{"compound": "SiO2 on the {0001} faces of 4H-SiC", "system": "Si vacancy (charge -1; spin moment 1 μB; 1.4 Å into the 4H-SiC from the interface at the C face (000-1) of 4H-SiC; nearest its centre are C at 0.5 Å, C at 1.7 Å and C at 1.7 Å) in a stack", "method": "PBEsol on HSE06 geometries", "remark": "atoms' shifts narrowly missed their lab check; one small model of the interface; atoms move off their sites", "defect-induced initial-state ΔEB(C 1s) for one atom at a distance of 0.5 Å from the defect center [eV]": 0.42, "defect-induced ΔEB(C 1s) (initial state, averaged over 3 atoms 1.7 Å from the defect center) [eV]": 0.30, "defect-induced initial-state ΔEB(O 1s) for one atom at a distance of 2.9 Å from the defect center [eV]": -1.75, "defect-induced Si 2p core-level binding energy shift (initial-state approximation, mean of 3 atoms at 2.9 Å from the defect centre, lower-valued of 2 groups there) [eV]": -0.38, "defect-induced Si 2p BE shift without final-state effects (one atom 2.9 Å from the defect center, higher signed value of the 2 site types there) [eV]": -0.05, "defect-induced Si 2p core-level binding energy shift (initial-state approximation, mean of 2 atoms at 3.0 Å from the defect centre, lower-valued of 2 groups there) [eV]": -0.45}